When LaNiBN (P4/nmm, No. 129) is calculated with mBEEF, the DOS within ~0.2 eV of EF is 0.451 states/eV per atom.